Simulation summary

Cu at the Σ3 (112)[1-10] symmetric tilt grain boundary of bcc Ta, 1 solute atom per 0.80 nm² / r2SCAN (remark: not checked against measurements; the host has moments that may be an artifact) / energy change on moving the solute from a substitutional site in bulk Ta to its most stable site on either fracture surface: -1.40 eV